DFT results

| formula | case | functional | remark | In 3d core-level shift (CLS) from the mean In binding energy in the pristine film [eV] |
|---|---|---|---|---|
| low-density a-InGaZnO$_{4}$ model with ρ = 5.53 g·cm⁻³ | In atom (with a share of the trapped electrons; neighbours O at 2.16, 2.16, 2.20 and 2.25 Å; nearest metal Ga at 2.65 Å; 1.69 Å from the defect) at an O vacancy (charge 0; the missing O was bonded to 3 In and 1 Ga; nearest metals In at 1.7 Å, Ga at 1.8 Å, In at 2.4 Å, In at 2.6 Å and Zn at 3.3 Å) | r2SCAN ΔSCF | not checked against measurements; a learned potential made the glass | -0.45 |